SrP2 (space group P21/c), (001) surface, ending in half a plane of Sr over P | DFT (r2SCAN) | calculated band gap at the surface 0.00 eV
Cu2CdSiSe3S (space group Cm), P on Si's site | r2SCAN with HSE06 band edges | (+/0) charge transition level above the VBM 1.24 eV | (+/0) charge transition level below the CBM 0.43 eV | (0/-) charge transition level above the VBM 1.50 eV | (0/-) charge transition level below the CBM 0.17 eV
KAgHfTe2Se (space group P21/m), Tb on Ag's site, in the growth that favours it most | r2SCAN+rVV10 with HSE06 band edges (remark: further charges may be stable) | defect formation energy of the +2 charge state for EF at the valence band edge 1.77 eV | defect formation energy of the +1 charge state for EF at the valence band edge 2.05 eV
ScNiP (space group Pnma), neutral Sc vacancy, Sc-rich | DFT (r2SCAN) | energy of formation with atoms fixed at their unrelaxed positions 3.82 eV | change in total magnetization 0.0 Bohr magnetons
TmAgSe2 (space group P212121), Pm on Tm's site, in the growth that favours it most | r2SCAN with HSE06 band edges | defect formation energy of the 0 charge state for EF at the valence band edge 0.08 eV
delta-tantalum mononitride (space group Fm-3m, #225), single silicon impurity atom | DFT (r2SCAN) (remark: it replaces Ta) | ΔH_soln (at solute saturation) 0.75 eV | solute misfit volume -5.0 Å³ per solute atom
tetragonal HfTaN (hafnium tantalum nitride) (space group P4/nmm, #129), (101) facet, terminated by Hf over Ta | DFT (r2SCAN) | work function φ 4.20 eV
Ir0.25Al3.75C3 (space group R-3m, #166), random mixed crystal | DFT (r2SCAN) | mean atomic volume 11.6 Å^3/atom
MgCd3Se4 (space group P-43m), Al on Mg's site | r2SCAN+rVV10 with HSE06 band edges | (+/0) charge transition level above the VBM 2.01 eV | (+/0) charge transition level below the CBM 0.02 eV
NaBH4 (space group P42/nmc), interstitial Cu | r2SCAN with HSE06 band edges (remark: further charges may be stable) | PL FWHM (300 K, hole capture, initial charge -1) 0.78 eV
orthorhombic barium orthosilicate (space group Pnma, #62), neutral point defect Va(Si), Si-rich limit | DFT (r2SCAN) | formation enthalpy 12.41 eV
Sc2Ge0.7Si1.3O7 (space group C2/m), random alloy | hybrid DFT (HSE06) | calculated Eg (with SOC) 6.42 eV | calculated Eg^dir 6.61 eV | calculated band-gap bowing 0.07 eV